[r2SCAN+rVV10 with HSE06's edges] InZrTe (space group P4/nmm), partner: SrTiO3(001): r2SCAN+rVV10 n-type SBH with SrTiO₃(001) using band edges from HSE06 = 1.86 eV, ΦBp at the SrTiO₃(001) interface (r2SCAN+rVV10, HSE06 band edges) = 1.49 eV
[r2SCAN+rVV10] Ag (111) [Fm3̄m] on Ba₃Nb₂O₈ (0001) [R3̄m] (remark: this method failed a lab check: work of separation): work of separation = 0.379 J m-2
[r2SCAN+rVV10] Mg (0001) [P6₃/mmc] on Co (0001) [P6₃/mmc]: work of separation = 2.59 J m-2, shortest nearest-neighbor distance across the interface = 2.53 Å, work function difference (Mg minus Co) = -1.19 eV
[r2SCAN+rVV10 with HSE06 band edges] R-3 MgPSe3(0001) on R3m InGaZnO4(11-20): valence band offset (MgPSe₃ relative to InGaZnO₄) = 0.167 eV, conduction band offset (MgPSe₃ relative to InGaZnO₄) = 0.182 eV